DFT results

At the hybrid DFT (HSE06) level, an interstitial H atom near the interface of Al2O3 with Al0.25Ga0.75N(0001) (2.4 Å into amorphous Al2O3 from interface 1, Ga face (0001) of Al0.25Ga0.75N against Al2O3, bonded to 1 O at charge +1 and to 3 Al at charge -1) (remark: one site in one model; its depth differs with its charge; this method missed its lab check) shows an effective correlation energy U (charge 0) of -3.37 eV. At the HISS level, interstitial O in amorphous In-Ga-Zn-O with an In:Ga:Zn atomic ratio of 1:3:6 (at a site where it rests at charge 0 as a peroxide ion, with O bonded to Ga at 1.92 Å, Zn at 2.02 Å, and O bonded to Zn at 2.05 Å, Zn at 2.06 Å, In at 2.65 Å) (remark: a learned potential made the glass; not checked against measurements, and a related check on crystals missed; a single hole may be bound too weakly; one site in one model) shows an effective correlation energy U of -0.93 eV. According to DD-PBE0, the O2 interstitial in amorphous InGaZnO4 with a low mass density of 4.75 g cm⁻³ (void-adjacent site where it sits as triplet O2 in charge state 0, neither O bonded to a metal) (remark: a learned potential made the glass; not checked against measurements, and a related check on crystals missed; one site in one model; includes a lasting rearrangement of the glass) has an effective correlation energy U of 0.53 eV. According to HISS, interstitial O in amorphous In-Zn oxide (In:Zn = 1:3) (at a site where it rests at charge 0 as a peroxide ion, with O bonded to Zn at 2.00 Å, Zn at 2.08 Å, Zn at 2.22 Å, and O bonded to Zn at 2.04 Å, In at 2.13 Å, Zn at 2.13 Å) (remark: a learned potential made the glass; not checked against measurements, and a related check on crystals missed; a single hole may be bound too weakly; one site in one model; a lower form of another sort isn't counted) has an effective correlation energy U of -0.57 eV. At the DFT (r2SCAN) level, a Si vacancy near the interface of SiO2 on Si(001) under 1.5% biaxial compression (depth 2.1 Å in Si (interface 1), site coordinated by 4 Si) (remark: one site in one model; the same calculation in HSE06 missed its lab check) shows an effective correlation energy U (charge 0) of 0.09 eV and an effective correlation energy U (charge -1) of 0.47 eV. According to HISS, a near-interface O vacancy in the nitrided SiO2/4H-SiC system on the polar (0001) and (000-1) faces (SiO2/C-face 4H-SiC(000-1) after nitridation, within the amorphous SiO2 layer 5.4 Å from interface 2, bonded neighbors of the site: 2 Si) (remark: one site in one model; a lower state of another sort isn't counted; not converged with the cell's size; the same calculation in HSE06 missed its lab check) has an effective correlation energy U (charge +1) of -0.29 eV. At the HISS level, O_i in a-In-Ga-O (In:Ga = 2:1) (where, in charge state 0, a peroxide bond joins an O lying 1.96 and 2.23 Å from two Ga atoms to an O lying 1.96 Å from Ga and 2.28 Å from In) (remark: a learned potential made the glass; not checked against measurements, and a related check on crystals missed; a single hole may be bound too weakly; one site in one model) shows an effective correlation energy U of -0.45 eV. According to TASK, a Si vacancy near the interface of SiO2 on Si0.75Ge0.25(001) strained to Si (8.9 Å into the Si0.75Ge0.25 from interface 2, at a site bonded to 1 Ge + 3 Si) (remark: one site in one model; a nearby site is lower; a lower state of another sort isn't counted; not converged with the cell's size; the same calculation in HSE06 missed its lab check) has an effective correlation energy U (charge 0) of 0.44 eV and an effective correlation energy U (charge -1) of 0.25 eV. According to DFT (r2SCAN), an N vacancy close to the SiO2/GaN interface for the two polar orientations of GaN (3.9 Å deep in GaN from interface 1, the Ga-polar (0001) face of GaN in contact with SiO2, 4-fold Ga coordinated) (remark: one site in one model; not converged with the cell's size; the same calculation in HSE06 missed its lab check) has an effective correlation energy U (charge +2) of -0.04 eV. According to HISS, an O vacancy near the interface of SiO2 on Si3N4 (5.1 Å into the amorphous SiO2 from interface 1, at a site bonded to 2 Si) (remark: one site in one model; includes a wider rearrangement of the stack; not converged with the cell's size; the same calculation in HSE06 missed its lab check) has an effective correlation energy U (charge +1) of 0.24 eV. According to DFT (r2SCAN), nitrogen incorporated in place of oxygen in an amorphous oxide of In, Ga and Zn in the atomic ratio 2:2:1 (O site originally coordinated by Ga (1.83 Å), Zn (1.99 Å) and In (2.18 Å)) (remark: a learned potential made the glass; not checked against measurements, and a related check on crystals missed; a single hole may be bound too weakly; one site in one model) has an effective correlation energy U of 0.40 eV. According to HISS, near-interfacial H_i defect in an a-HfO2/a-SiO2 stack (distance to interface 2 = 4.0 Å, in a-SiO2, CN(O) = 1 at q = +1, CN(Si) = 1 at q = -1) (remark: one site in one model; includes a wider rearrangement of the stack; its depth differs with its charge; the same calculation in HSE06 missed its lab check) has an effective correlation energy U (charge 0) of -1.48 eV. According to HISS, holes self-trapped as a peroxide in the +2 charge state in amorphous gallium zinc oxide (Ga:Zn atomic ratio 5:1) (located within a few Å of an O atom contributing to the VBM, whose bonds were originally 1.88 and 1.91 Å to Ga and 1.92 Å to Zn) (remark: a learned potential made the glass; not checked against measurements, and a related check on crystals missed; a single hole may be bound too weakly; one site in one model) has an effective correlation energy U of -1.09 eV. According to DFT (r2SCAN), O_i in a-In-Zn-O (In:Zn = 2:1) (site that at defect charge 0 hosts a peroxo group, with two O–In bonds of 2.17 and 2.18 Å from one O and two of 2.14 and 2.26 Å from the other) (remark: a learned potential made the glass; not checked against measurements, and a related check on crystals missed; a single hole may be bound too weakly; one site in one model) has an effective correlation energy U of -0.20 eV. According to DD-PBE0, nitrogen incorporated in place of oxygen in the amorphous In2O3 network (O site, d(O–In) = 2.09, 2.14, 2.21, 2.27 Å in the pristine structure) (remark: a learned potential made the glass; not checked against measurements, and a related check on crystals missed; a single hole may be bound too weakly; one site in one model) has an effective correlation energy U of -0.79 eV. At the HISS level, nitrogen incorporated in place of oxygen in an amorphous oxide of In, Ga and Zn in the atomic ratio 4:2:3 (parent site O, CN = 3: Ga (1.85 Å), In (2.09 Å), In (2.14 Å)) (remark: a learned potential made the glass; not checked against measurements, and a related check on crystals missed; a single hole may be bound too weakly; one site in one model; includes a lasting rearrangement of the glass) shows an effective correlation energy U of 1.28 eV. At the HSE06 (relaxed in HSE06) level, O_i in a-In-Ga-O (In:Ga = 3:1) (peroxide site, bond lengths at q = 0: O–In 2.20 and 2.24 Å on one end, O–Ga 1.89 Å and O–In 2.14 Å on the other) (remark: a learned potential made the glass; not checked against measurements, and a related check on crystals missed; one site in one model) shows an effective correlation energy U of -0.51 eV. According to HISS, an intact O2 molecule in the interstitial space of amorphous In–Ga–Zn oxide (In/Ga/Zn = 3/1/1) (void-adjacent site where it sits as triplet O2 in charge state 0, neither O bonded to a metal) (remark: a learned potential made the glass; not checked against measurements, and a related check on crystals missed; one site in one model; includes a lasting rearrangement of the glass) has an effective correlation energy U of -0.05 eV. At the DD-PBE0 level, interstitial O in amorphous In-Ga-Zn oxide (In:Ga:Zn = 3:2:1) (at a site where it rests at charge 0 as a peroxide ion, with O bonded to In at 2.15 Å, Zn at 2.17 Å, In at 2.55 Å, and O bonded to Ga at 1.88 Å, Zn at 2.19 Å) (remark: a learned potential made the glass; not checked against measurements, and a related check on crystals missed; a single hole may be bound too weakly; one site in one model) shows an effective correlation energy U of -0.71 eV. At the HISS level, interstitial O in amorphous In-Ga-Zn-O with an In:Ga:Zn atomic ratio of 1:1:2 (local structure when q = 0: peroxide unit, O–Zn/O–In = 2.01/2.17 Å for one O and 1.97/2.29 Å for the other) (remark: a learned potential made the glass; not checked against measurements, and a related check on crystals missed; a single hole may be bound too weakly; one site in one model; includes a lasting rearrangement of the glass) shows an effective correlation energy U of -0.97 eV. At the DFT (r2SCAN) level, O_i in a-Ga-Zn-O (Ga:Zn = 1:1) (at a site where it rests at charge 0 as a peroxide ion, with O bonded to Zn at 1.99 Å, Ga at 2.01 Å, and O bonded to Ga at 1.89 Å) (remark: a learned potential made the glass; not checked against measurements, and a related check on crystals missed; a single hole may be bound too weakly; one site in one model; includes a lasting rearrangement of the glass) shows an effective correlation energy U of -0.14 eV. At the HISS level, oxygen vacancy near the a-Al2O3/a-InGaZn4O7 interface (site in the amorphous InGaZn4O7 film, 2.2 Å off interface 1, CN = 4 (Zn)) (remark: one site in one model; a lower structure may be missing; the same calculation in HSE06 missed its lab check) shows an effective correlation energy U (charge +1) of -0.60 eV.